normal Si-O bond in the near-interface region of SiO2 on Si-strained Si0.75Ge0.25(001), 0.8 Å into the amorphous SiO2 from interface 1, total charge 0, reaction: among the atoms of Si-O + HCl, a step that breaks Cl-H and forms Si-Cl and O-H | RPBE (remark: one path at one site in one model; a more direct path may be much lower; not checked against measurements) | transition-state energy relative to the isolated neutral site and gas-phase HCl 2.54 eV
near-interface V_O, monoclinic HfO2(001) on amorphous SiO2, 2.2 Å into the amorphous SiO2 from interface 1, total charge 0, reaction: among the atoms of Si-Si + HCl, a step that breaks Si-Si and Cl-H and forms Hf-Cl, Hf-O, Si-Cl, Si-O and Si-H | HSE (remark: one path at one site in one model; a more direct path may be much lower; HSE06 and r2SCAN have different tops; r2SCAN's zero-point terms may not suit the hybrids; not checked against measurements) | transition-state energy relative to the isolated neutral site and gas-phase HCl 0.99 eV